First-principles data

We ran rev-vdW-DF2 on a bilayer of boron phosphide on MoSSe (S-Mo-Se from the bottom) in AbA Bc stacking (sites lettered from the bottom, anions in capitals, strained to a common lattice) (remark: not checked against measurements; sensitive to the choice of valence shells) and found that its vertical distance between the nearest atomic planes of adjacent layers is 3.348 Å. When a bilayer of GaSe-type GaInS2 (S-Ga-In-S from the bottom) on GaSe in AbbA BaaB stacking (sites lettered from the bottom, anions in capitals, strained to a common lattice) is calculated with LDA (remark: not checked against measurements), the vertical distance between the nearest atomic planes of adjacent layers is 3.067 Å, the electrostatic potential of the top vacuum region relative to the bottom one is -399.5 mV, the in-plane rigid-layer mode frequency is 14.2 cm-1 and the rigid-layer breathing mode frequency is 27.7 cm-1.